Calculated properties

3C-silicon carbide (space group F-43m, #216), point defect P_Si, charge state +1, free-carrier scattering neglected, defect concentration 1 × 10²⁰ cm⁻³ by r2SCAN + T-matrix and Boltzmann transport (remark: this method missed its lab check on dopants that give free carriers; the defect's scattering is probably a little low) => mean phonon-defect scattering rate from the force-constant change alone (2 THz) 0.0034 ns⁻¹, mean phonon-defect scattering rate from the force-constant change alone (3 THz) 0.018 ns⁻¹, mean phonon-defect scattering rate from the force-constant change alone (4 THz) 0.064 ns⁻¹, mean phonon-defect scattering rate from the force-constant change alone (6 THz) 0.58 ns⁻¹, mean phonon-defect scattering rate from the force-constant change alone (8 THz) 3.5 ns⁻¹, mean phonon-defect scattering rate from the force-constant change alone (12 THz) 10 ns⁻¹
cubic boron arsenide, point defect Si_i, charge state +2, free-carrier scattering neglected, defect concentration 1 × 10²⁰ cm⁻³ by PBEsol (partly with r2SCAN force constants) + T-matrix and Boltzmann transport (remark: the same calculation in r2SCAN missed its lab check on dopants that give free carriers; from a small supercell, whose images affect the defect strongly) => mean phonon-defect scattering rate from the force-constant change alone (1.5 THz) 0.24 ns⁻¹, mean phonon-defect scattering rate from the force-constant change alone (2 THz) 0.86 ns⁻¹, mean phonon-defect scattering rate from the force-constant change alone (3 THz) 6.9 ns⁻¹, mean phonon-defect scattering rate from the force-constant change alone (4 THz) 62 ns⁻¹, mean phonon-defect scattering rate from the force-constant change alone (6 THz) 120 ns⁻¹, mean phonon-defect scattering rate from the force-constant change alone (8 THz) 76 ns⁻¹
zinc-blende AlP (space group F-43m), C on Al's site, charge +1, no free-carrier scattering, 1e20 defects/cm³ by HSE06 (partly with r2SCAN force constants) + T-matrix and Boltzmann transport (remark: the same calculation in r2SCAN missed its lab check on dopants that give free carriers; the defect's scattering is probably a little low) => mean phonon-defect scattering rate from the force-constant change alone (1 THz) 0.052 ns⁻¹, mean phonon-defect scattering rate from the force-constant change alone (1.5 THz) 0.31 ns⁻¹, mean phonon-defect scattering rate from the force-constant change alone (2 THz) 1.3 ns⁻¹, mean phonon-defect scattering rate from the force-constant change alone (3 THz) 15 ns⁻¹, mean phonon-defect scattering rate from the force-constant change alone (4 THz) 68 ns⁻¹, mean phonon-defect scattering rate from the force-constant change alone (6 THz) 120 ns⁻¹
zinc-blende GaAs (space group F-43m), B on Ga's site, neutral, 1e20 defects/cm³ by PBEsol (partly with r2SCAN force constants) + T-matrix and Boltzmann transport (remark: the same calculation in r2SCAN missed its lab check) => mean phonon-defect scattering rate from the force-constant change alone (0.5 THz) 0.013 ns⁻¹, mean phonon-defect scattering rate from the force-constant change alone (1 THz) 0.26 ns⁻¹, mean phonon-defect scattering rate from the force-constant change alone (1.5 THz) 3.0 ns⁻¹, mean phonon-defect scattering rate from the force-constant change alone (2 THz) 20 ns⁻¹, mean phonon-defect scattering rate from the force-constant change alone (3 THz) 53 ns⁻¹, mean phonon-defect scattering rate from the force-constant change alone (4 THz) 2.9 ns⁻¹
C (space group Fd-3m), interstitial H, charge -1, no free-carrier scattering, 1e20 defects/cm³ by PBEsol (partly with r2SCAN force constants) + T-matrix and Boltzmann transport (remark: the same calculation in r2SCAN missed its lab check on dopants that give free carriers; from a small supercell, whose images affect the defect strongly) => mean phonon-defect scattering rate from the force-constant change alone (4 THz) 0.16 ns⁻¹, mean phonon-defect scattering rate from the force-constant change alone (6 THz) 0.86 ns⁻¹, mean phonon-defect scattering rate from the force-constant change alone (8 THz) 3.1 ns⁻¹, mean phonon-defect scattering rate from the force-constant change alone (12 THz) 25 ns⁻¹, mean phonon-defect scattering rate from the force-constant change alone (16 THz) 85 ns⁻¹, mean phonon-defect scattering rate from the force-constant change alone (24 THz) 50 ns⁻¹
indium gallium zinc oxide (space group R3m, #160), point defect F_O, ordered crystal model, O site in a 1 Ga/3 Zn coordination shell, defect charge q = +1, N_def = 1×10^20 cm^-3, phonon-electron scattering omitted by r2SCAN + T-matrix and Boltzmann transport (remark: this method missed its lab check on dopants that give free carriers; the defect's scattering is probably a little low; the real, disordered material conducts heat much less well) => mean phonon-defect scattering rate from the force-constant change alone (0.5 THz) 0.013 ns⁻¹, mean phonon-defect scattering rate from the force-constant change alone (1 THz) 0.29 ns⁻¹, mean phonon-defect scattering rate from the force-constant change alone (1.5 THz) 2.8 ns⁻¹, mean phonon-defect scattering rate from the force-constant change alone (2 THz) 44 ns⁻¹, mean phonon-defect scattering rate from the force-constant change alone (3 THz) 34 ns⁻¹, mean phonon-defect scattering rate from the force-constant change alone (4 THz) 38 ns⁻¹
zinc-blende boron nitride, point defect Cl_N, defect charge +1, spin moment 1 μB, 1×10²⁰ defects per cm³, phonon-electron scattering not included by PBEsol (partly with r2SCAN force constants) + T-matrix and Boltzmann transport (remark: the same calculation in r2SCAN missed its lab check on dopants that give free carriers; the defect's scattering is probably a little low; leaves out scattering by the defect's spin or reorientation; rough, as a distortion around the defect is nearly unstable; rough, as it relaxed to another structure than r2SCAN's; that move may be an artifact of one k-point) => mean phonon-defect scattering rate from the force-constant change alone (3 THz) 6.4 ns⁻¹, mean phonon-defect scattering rate from the force-constant change alone (4 THz) 410 ns⁻¹, mean phonon-defect scattering rate from the force-constant change alone (6 THz) 28 ns⁻¹, mean phonon-defect scattering rate from the force-constant change alone (8 THz) 17 ns⁻¹, mean phonon-defect scattering rate from the force-constant change alone (12 THz) 55 ns⁻¹, mean phonon-defect scattering rate from the force-constant change alone (16 THz) 110 ns⁻¹
magnesium oxide, point defect Rh_Mg, charge state +1, free-carrier scattering neglected, defect concentration 1 × 10²⁰ cm⁻³ by HSE06 (partly with r2SCAN force constants) + T-matrix and Boltzmann transport (remark: the same calculation in r2SCAN missed its lab check on dopants that give free carriers; the defect's scattering is probably a little low) => mean phonon-defect scattering rate from the force-constant change alone (2 THz) 0.069 ns⁻¹, mean phonon-defect scattering rate from the force-constant change alone (3 THz) 0.27 ns⁻¹, mean phonon-defect scattering rate from the force-constant change alone (4 THz) 0.77 ns⁻¹, mean phonon-defect scattering rate from the force-constant change alone (6 THz) 4.1 ns⁻¹, mean phonon-defect scattering rate from the force-constant change alone (8 THz) 19 ns⁻¹, mean phonon-defect scattering rate from the force-constant change alone (12 THz) 93 ns⁻¹
aluminum nitride, point defect Mo_i, electrically neutral, 1x10^20 defects/cc by HSE06 (partly with r2SCAN force constants) + T-matrix and Boltzmann transport (remark: the same calculation in r2SCAN missed its lab check; from a small supercell, whose images affect the defect strongly) => mean phonon-defect scattering rate from the force-constant change alone (2 THz) 0.23 ns⁻¹, mean phonon-defect scattering rate from the force-constant change alone (3 THz) 1.2 ns⁻¹, mean phonon-defect scattering rate from the force-constant change alone (4 THz) 4.1 ns⁻¹, mean phonon-defect scattering rate from the force-constant change alone (6 THz) 58 ns⁻¹, mean phonon-defect scattering rate from the force-constant change alone (8 THz) 150 ns⁻¹, mean phonon-defect scattering rate from the force-constant change alone (12 THz) 220 ns⁻¹
aluminum arsenide, point defect Sn_Al, charge state +1, free-carrier scattering neglected, defect concentration 1 × 10²⁰ cm⁻³ by HSE06 (partly with r2SCAN force constants) + T-matrix and Boltzmann transport (remark: the same calculation in r2SCAN missed its lab check on dopants that give free carriers; the defect's scattering is probably a little low) => mean phonon-defect scattering rate from the force-constant change alone (0.5 THz) 0.00070 ns⁻¹, mean phonon-defect scattering rate from the force-constant change alone (1 THz) 0.022 ns⁻¹, mean phonon-defect scattering rate from the force-constant change alone (1.5 THz) 0.16 ns⁻¹, mean phonon-defect scattering rate from the force-constant change alone (2 THz) 0.78 ns⁻¹, mean phonon-defect scattering rate from the force-constant change alone (3 THz) 15 ns⁻¹, mean phonon-defect scattering rate from the force-constant change alone (4 THz) 6.0 ns⁻¹
zinc oxide, point defect Sb_Zn, charge state +3, free-carrier scattering neglected, defect concentration 1 × 10²⁰ cm⁻³ by PBEsol (partly with r2SCAN force constants) + T-matrix and Boltzmann transport (remark: the same calculation in r2SCAN missed its lab check on dopants that give free carriers; the defect's scattering is probably a little low; the change in the bonds probably reaches beyond the atoms calculated; the longest shear waves are probably too slow) => mean phonon-defect scattering rate from the force-constant change alone (0.5 THz) 0.64 ns⁻¹, mean phonon-defect scattering rate from the force-constant change alone (1 THz) 10 ns⁻¹
indium arsenide, point defect H_i, charge state +1, free-carrier scattering neglected, defect concentration 1 × 10²⁰ cm⁻³ by HSE06 (partly with r2SCAN force constants) + T-matrix and Boltzmann transport (remark: the same calculation in r2SCAN missed its lab check on dopants that give free carriers; the defect's scattering is probably a little low; rough, as an atom is too loosely held to be harmonic) => mean phonon-defect scattering rate from the force-constant change alone (0.5 THz) 0.25 ns⁻¹, mean phonon-defect scattering rate from the force-constant change alone (1 THz) 16 ns⁻¹, mean phonon-defect scattering rate from the force-constant change alone (1.5 THz) 48 ns⁻¹, mean phonon-defect scattering rate from the force-constant change alone (2 THz) 29 ns⁻¹
zinc-blende GeSi (space group F-43m, #216), point defect W_Ge, ordered configuration, charge state 0, spin S = 2/2, n_def = 1 × 10²⁰ cm⁻³ by PBEsol (partly with r2SCAN force constants) + T-matrix and Boltzmann transport (remark: the same calculation in r2SCAN missed its lab check; leaves out scattering by the defect's spin or reorientation; from a small supercell, whose images affect the defect strongly; the real, disordered material conducts heat much less well) => mean phonon-defect scattering rate from the force-constant change alone (0.5 THz) 0.035 ns⁻¹, mean phonon-defect scattering rate from the force-constant change alone (1 THz) 0.61 ns⁻¹, mean phonon-defect scattering rate from the force-constant change alone (1.5 THz) 3.9 ns⁻¹, mean phonon-defect scattering rate from the force-constant change alone (2 THz) 35 ns⁻¹, mean phonon-defect scattering rate from the force-constant change alone (3 THz) 76 ns⁻¹, mean phonon-defect scattering rate from the force-constant change alone (4 THz) 57 ns⁻¹
indium phosphide, point defect Nb_In, charge state +2, free-carrier scattering neglected, defect concentration 1 × 10²⁰ cm⁻³ by r2SCAN + T-matrix and Boltzmann transport (remark: this method missed its lab check on dopants that give free carriers; the defect's scattering is probably a little low) => mean phonon-defect scattering rate from the force-constant change alone (0.5 THz) 0.063 ns⁻¹, mean phonon-defect scattering rate from the force-constant change alone (1 THz) 1.8 ns⁻¹, mean phonon-defect scattering rate from the force-constant change alone (1.5 THz) 21 ns⁻¹, mean phonon-defect scattering rate from the force-constant change alone (2 THz) 52 ns⁻¹, mean phonon-defect scattering rate from the force-constant change alone (3 THz) 64 ns⁻¹
wurtzite beryllium oxide (space group P63mc, #186), point defect H_i, charge state -1, free-carrier scattering neglected, defect concentration 1 × 10²⁰ cm⁻³ by HSE06 (partly with r2SCAN force constants) + T-matrix and Boltzmann transport (remark: the same calculation in r2SCAN missed its lab check on dopants that give free carriers; the defect's scattering is probably a little low) => mean phonon-defect scattering rate from the force-constant change alone (3 THz) 0.59 ns⁻¹, mean phonon-defect scattering rate from the force-constant change alone (4 THz) 1.8 ns⁻¹, mean phonon-defect scattering rate from the force-constant change alone (6 THz) 9.3 ns⁻¹, mean phonon-defect scattering rate from the force-constant change alone (8 THz) 40 ns⁻¹, mean phonon-defect scattering rate from the force-constant change alone (12 THz) 110 ns⁻¹, mean phonon-defect scattering rate from the force-constant change alone (16 THz) 110 ns⁻¹
monoclinic hafnium oxide (space group P21/c, #14), point defect Ni_i, charge state +2, free-carrier scattering neglected, defect concentration 1 × 10²⁰ cm⁻³ by r2SCAN + T-matrix and Boltzmann transport (remark: this method missed its lab check on dopants that give free carriers; the defect's scattering is probably a little low; the host's anharmonic force constants fit less well than usual) => mean phonon-defect scattering rate from the force-constant change alone (1.5 THz) 3.2 ns⁻¹, mean phonon-defect scattering rate from the force-constant change alone (2 THz) 8.1 ns⁻¹, mean phonon-defect scattering rate from the force-constant change alone (3 THz) 34 ns⁻¹, mean phonon-defect scattering rate from the force-constant change alone (4 THz) 66 ns⁻¹, mean phonon-defect scattering rate from the force-constant change alone (6 THz) 110 ns⁻¹, mean phonon-defect scattering rate from the force-constant change alone (8 THz) 97 ns⁻¹
beta-Ga2O3 (space group C2/m), In on Ga's site, octahedral Ga site, neutral, 1e20 defects/cm³ by PBEsol (partly with r2SCAN force constants) + T-matrix and Boltzmann transport (remark: the same calculation in r2SCAN missed its lab check; the longest shear waves are probably too slow) => mean phonon-defect scattering rate from the force-constant change alone (1 THz) 0.079 ns⁻¹
rutile tin dioxide, point defect P_O, q = +5, P relaxed into a vacancy–P_i-like complex, phonon–electron scattering omitted, n_def = 1 × 10^20 cm^-3 by r2SCAN + T-matrix and Boltzmann transport (remark: this method missed its lab check on dopants that give free carriers; the defect's scattering is probably a little low; its structure depends on the supercell's size) => mean phonon-defect scattering rate from the force-constant change alone (1.5 THz) 30 ns⁻¹, mean phonon-defect scattering rate from the force-constant change alone (2 THz) 210 ns⁻¹, mean phonon-defect scattering rate from the force-constant change alone (3 THz) 240 ns⁻¹, mean phonon-defect scattering rate from the force-constant change alone (4 THz) 210 ns⁻¹, mean phonon-defect scattering rate from the force-constant change alone (6 THz) 240 ns⁻¹, mean phonon-defect scattering rate from the force-constant change alone (8 THz) 230 ns⁻¹
α-alumina (space group R-3c, #167), point defect Cu_i, charge state +1, free-carrier scattering neglected, defect concentration 1 × 10²⁰ cm⁻³ by r2SCAN + T-matrix and Boltzmann transport (remark: this method missed its lab check on dopants that give free carriers; the defect's scattering is probably a little low; rough, as an atom is too loosely held to be harmonic) => mean phonon-defect scattering rate from the force-constant change alone (2 THz) 0.82 ns⁻¹, mean phonon-defect scattering rate from the force-constant change alone (3 THz) 5.0 ns⁻¹, mean phonon-defect scattering rate from the force-constant change alone (4 THz) 53 ns⁻¹, mean phonon-defect scattering rate from the force-constant change alone (6 THz) 96 ns⁻¹, mean phonon-defect scattering rate from the force-constant change alone (8 THz) 140 ns⁻¹, mean phonon-defect scattering rate from the force-constant change alone (12 THz) 150 ns⁻¹
silicon, point defect Ge_Si, electrically neutral, 1x10^20 defects/cc by HSE06 (partly with r2SCAN force constants) + T-matrix and Boltzmann transport (remark: the same calculation in r2SCAN missed its lab check) => mean phonon-defect scattering rate from the force-constant change alone (1 THz) 0.00022 ns⁻¹, mean phonon-defect scattering rate from the force-constant change alone (1.5 THz) 0.0013 ns⁻¹, mean phonon-defect scattering rate from the force-constant change alone (2 THz) 0.0052 ns⁻¹, mean phonon-defect scattering rate from the force-constant change alone (3 THz) 0.062 ns⁻¹, mean phonon-defect scattering rate from the force-constant change alone (4 THz) 0.93 ns⁻¹, mean phonon-defect scattering rate from the force-constant change alone (6 THz) 1.4 ns⁻¹
c-boron phosphide, point defect Ta_B, 1E20 defects/cm3 of charge +2, Ta relaxes away from the ideal site, phonon scattering by carriers not included by r2SCAN + T-matrix and Boltzmann transport (remark: this method missed its lab check on dopants that give free carriers) => mean phonon-defect scattering rate from the force-constant change alone (1.5 THz) 0.11 ns⁻¹, mean phonon-defect scattering rate from the force-constant change alone (2 THz) 0.36 ns⁻¹, mean phonon-defect scattering rate from the force-constant change alone (3 THz) 1.9 ns⁻¹, mean phonon-defect scattering rate from the force-constant change alone (4 THz) 6.9 ns⁻¹, mean phonon-defect scattering rate from the force-constant change alone (6 THz) 74 ns⁻¹, mean phonon-defect scattering rate from the force-constant change alone (8 THz) 160 ns⁻¹
aluminum antimonide, point defect P_Al, electrically neutral, 1x10^20 defects/cc by PBEsol (partly with r2SCAN force constants) + T-matrix and Boltzmann transport (remark: the same calculation in r2SCAN missed its lab check; from a small supercell, whose images affect the defect strongly) => mean phonon-defect scattering rate from the force-constant change alone (0.5 THz) 0.76 ns⁻¹, mean phonon-defect scattering rate from the force-constant change alone (1 THz) 39 ns⁻¹, mean phonon-defect scattering rate from the force-constant change alone (1.5 THz) 110 ns⁻¹, mean phonon-defect scattering rate from the force-constant change alone (2 THz) 49 ns⁻¹, mean phonon-defect scattering rate from the force-constant change alone (3 THz) 18 ns⁻¹
germanium, point defect Ta_Ge, charge state -1, 2 unpaired electrons, free-carrier scattering neglected, defect concentration 1 × 10²⁰ cm⁻³ by HSE06 (partly with r2SCAN force constants) + T-matrix and Boltzmann transport (remark: the same calculation in r2SCAN missed its lab check on dopants that give free carriers; leaves out scattering by the defect's spin or reorientation; from a small supercell, whose images affect the defect strongly) => mean phonon-defect scattering rate from the force-constant change alone (0.5 THz) 0.072 ns⁻¹, mean phonon-defect scattering rate from the force-constant change alone (1 THz) 1.4 ns⁻¹, mean phonon-defect scattering rate from the force-constant change alone (1.5 THz) 12 ns⁻¹, mean phonon-defect scattering rate from the force-constant change alone (2 THz) 130 ns⁻¹, mean phonon-defect scattering rate from the force-constant change alone (3 THz) 65 ns⁻¹, mean phonon-defect scattering rate from the force-constant change alone (4 THz) 15 ns⁻¹